DFT results

With r²SCAN, we obtain for molybdenum diffusing interstitially in Ti5Si3 (P63/mcm) a Mo magnetic moment at the saddle point of 0.0 μB, a relaxation volume at the saddle point of 16.8 Å³, a nearest molybdenum-titanium distance at the transition state of 2.28 Å and a nearest molybdenum-silicon distance at the transition state of 2.90 Å. Calculations on the solute Mo on the (111) surface of Cu (Fm-3m) (Mo substituting for an edge Cu atom of the close-packed B-type step (triangular microfacet) on unreconstructed vicinal (332), terrace width 11.7 Å, one Mo per 7.6 Å of step) with PBEsol yield a μ(Mo) of 2.1 μB. With r²SCAN, we obtain for an excess Mo atom in non-crystalline Ti37Al27C36 (starting positions at the largest voids, after relaxation, mean over sites) (remark: a learned potential made the glass) a Mo magnetic moment at the energy minimum of 0.0 μB and a separation of the molybdenum atom from its closest neighbor in the relaxed state of 2.24 Å. With RPBE on r2SCAN geometries, we obtain for molybdenum diffusion by exchange with a vacancy in ZrB2 (P6/mmm) (substitutional on the Zr site, paired with V_Zr) a Mo magnetic moment at the saddle point of 0.86 μB. Calculations on a substitutional molybdenum dopant in Al (Fm-3m) (108 atoms in the defect-free supercell) with r²SCAN yield a μ(Mo) of 0.00 μB. Calculations on the solute Mo on the (0001) surface of Ru (P63/mmc) (unreconstructed vicinal (01-19) surface with alternating A and B steps, mean terrace width 10.5 Å, Mo adatom attached to the close-packed B step (triangular microfacet), one Mo per 8.1 Å of step length) with PBEsol yield a μ(Mo) of 0.0 μB.